CuAuSn [I4/mmm], +4.5% uniaxial strain along [110] | MACE-MPA-0 (machine-learned potential) (remark: without LO-TO splitting) | highest Γ-point phonon frequency: 162 1/cm
ScCoSi [P4/nmm], on the lattice of LuCoSi | PET-OMat-S (machine-learned potential) (remark: without LO-TO splitting) | highest Γ-point phonon frequency: 345 1/cm
ordered MnFeHf0.5Zr0.5Si2 [C222, #21], +5.4% shear strain between [010] and [001] | SevenNet-0 (machine-learned potential) (remark: doubtful: it relaxed to a cell whose proportions differ from the given one's by over 8%; without LO-TO splitting) | highest Γ-point phonon frequency: 500 1/cm
ordered Na0.5K0.5TaS2 [P-3m1, #164] | PBEsol (remark: without LO-TO splitting) | highest Γ-point phonon frequency: 390 1/cm
boron trichloride [P6_3/m, #176] | HSE06+D3 (remark: without LO-TO splitting) | highest Γ-point phonon frequency: 951 1/cm
ordered Ba0.5Sr0.5F [R-3m, #166] | r²SCAN (remark: without LO-TO splitting) | highest Γ-point phonon frequency: 282 1/cm
Al1 Au1 Hf1 [F-43m, #216] | LDA (remark: without LO-TO splitting) | highest Γ-point phonon frequency: 265 1/cm
Al5 Mo1 Sc2 [I4mm, #107] | PET-OMat-S (machine-learned potential) (remark: without LO-TO splitting) | highest Γ-point phonon frequency: 384 1/cm
C1 Mg1 Ta3 [Pm-3m, #221] | PET-MAD-S 1.6 (machine-learned potential) (remark: without LO-TO splitting) | highest Γ-point phonon frequency: 691 1/cm
Co1 Hf3 [P4/mmm, #123] | r²SCAN (remark: without LO-TO splitting) | highest Γ-point phonon frequency: 149 1/cm
La2Mn2O3Te2 [Immm] | HSE06 (remark: without LO-TO splitting) | highest Γ-point phonon frequency: 443 1/cm
Ga1 Ge3 Ti2 [Amm2, #38], +0.8% biaxial strain in the (001) plane | r²SCAN (remark: without LO-TO splitting) | highest Γ-point phonon frequency: 288 1/cm
Al1 Mo2 [Fmmm, #69] | EAM (force field) (remark: doubtful: it relaxed to a cell whose proportions differ from the given one's by over 8%; without LO-TO splitting) | highest Γ-point phonon frequency: 250 1/cm
ε-tantalum nitride [P-62m, #189], at 8 GPa | PBEsol (remark: without LO-TO splitting) | highest Γ-point phonon frequency: 734 1/cm
ordered Cd0.2Mg0.8O [I-4m2, #119] | MACE-MPA-0 (machine-learned potential) (remark: without LO-TO splitting) | highest Γ-point phonon frequency: 578 1/cm
Al2 Au3 Zn1 [P4/mmm, #123] | HISS (remark: without LO-TO splitting) | highest Γ-point phonon frequency: 267 1/cm